DFT results

Task: estimate the PBE0-D3(BJ)/SMD//B3LYP-D4 result for Ge–Ge bond cleavage by water in the Ge cluster model GeH2(OH)-GeH3 in the aqueous phase (3 further explicit waters, in pure water, direct path with no adduct) (remark: this method missed its lab check; the change with temperature is unreliable; ωB97M-V's barriers for Ge and SiGe are far above those from measured etch rates).
Answer: log10 of the per-bond transition state theory rate in s⁻¹ at 80 °C in pure H2O -9.5 and log10 of the per-bond transition state theory rate in s⁻¹ at 160 °C in pure H2O -6.8

Q: What does HSE06 on r²SCAN geometries give for an O atom (bonded to 3 In and 1 Zn; 3.47 Å from the defect) at interstitial H (charge +1; as a hydroxyl; nearest metals Zn at 2.4 Å, In at 2.7 Å, In at 2.9 Å, In at 2.9 Å and In at 2.9 Å) in amorphous phase of In-Ga-Zn-O with 5:1:3 cation stoichiometry (remark: such values missed their lab check; a learned potential made the glass; includes a lasting rearrangement of the glass)?
A: The ¹⁷O C_Q is -2.54 MHz.

Q: What does ωB97M-V//ωB97X-D3(BJ) give for the gas-phase dissociative electron attachment e⁻ + MeSO3H → CH3SO2⁻ + OH (parent molecule: methanesulfonic acid) (remark: not checked against measurements)?
A: The minimum energy thermochemically required for the reaction at 0 K is 1.30 eV.

Task: estimate the r²SCAN with semicore states result for an In atom (bonded to 7 O at 2.13 to 2.62 Å) in amorphous oxide of In and Ga in the atomic ratio 3:1 (defect-free, quenched sample 3) (remark: such values missed their lab check, which had only other elements; a learned potential made the glass).
Answer: indium-115 quadrupolar coupling C_Q -151 MHz

Q: What does r²SCAN+rVV10 give for Sc-doped orthorhombic Pbcn Hf0.5Zr0.5O2 with 6.25% of cation sites doped and charge-compensating O vacancies on 1.56% of O sites (clamped to the polar phase's (001) plane at -3% biaxial strain, in its own lowest orientation, one quasi-random Hf15Zr15Sc2O63 cell)?
A: The effective coordination number around Sc is 5.4, the mean interatomic distance from Sc to its bonded neighbors is 2.061 Å, the effective coordination number around Hf is 5.7, the mean interatomic distance from Hf to its bonded neighbors is 2.060 Å, the effective coordination number around Zr is 5.7 and the mean interatomic distance from Zr to its bonded neighbors is 2.081 Å.

Task: estimate the r²SCAN with semicore states result for an O atom (bonded to 4 In at 2.13 to 2.26 Å) in amorphous In-Zn oxide (In:Zn = 2:1) (defect-free, quenched sample 2) (remark: such values missed their lab check; a learned potential made the glass).
Answer: ¹⁷O C_Q 4.19 MHz

Task: estimate the ωB97M-V//r²SCAN+rVV10 result for CO2 adsorbed on Si(111), with one CH3 on each top Si atom (coverage 0.87 per nm², reacted: C2H3O2 (with CH3 from the surface, on Si)) (remark: not checked against measurements; other products may be lower).
Answer: E_ads for reactive adsorption from the gas phase (negative if exothermic) -0.63 eV

Q: What does r²SCAN+rVV10 give for the etch step (*O)SiF3 + CHF3(g) → *OCHF2 + SiF4(g) (CHF3 breaking the last Si-O back bond; once the site has reacted with 1 HF) on a-SiO2 with 4.1 F atoms/nm² (at the Si that starts bonded to F at 1.56, F at 1.57, F at 1.57 and O at 1.61 Å, whose 1.61 Å bond breaks, 1.45 nm² cell) (remark: one patch of a glass that a learned potential made; one site of one small amorphous model; the surface is metastable, as it has a lower form)?
A: The ZPE correction to Ea (adsorbed state → TS) is -0.04 eV, the zero-point energy correction to the TS energy with respect to the isolated reactants is -0.01 eV, the ZPE correction to the reactant adsorption energy is 0.04 eV and the change in zero-point energy from isolated reactants to isolated products is 0.00 eV.